DFT results

RbHSe in Pmc21 was studied in r2SCAN+rVV10, where its pressure derivative of the average refractive index (dn/dP) equals 42.57 10⁻³ per GPa, its largest stress-optical coefficient equals 19.6 per TPa, its largest longitudinal-mode acousto-optic figure of merit equals 66.66 10⁻¹⁵ s³/kg and its max. Brillouin FOM (n⁷p²/ρv) equals 925.2 10⁻⁹ m² s/kg. spinel Al2CdSe4 was studied in r2SCAN, where its pressure derivative of the average refractive index (dn/dP) equals -5.53 10⁻³ per GPa, its largest stress-optical coefficient equals 39.35 per TPa, its largest longitudinal-mode acousto-optic figure of merit equals 13.06 10⁻¹⁵ s³/kg and its max. Brillouin FOM (n⁷p²/ρv) equals 26.6 10⁻⁹ m² s/kg.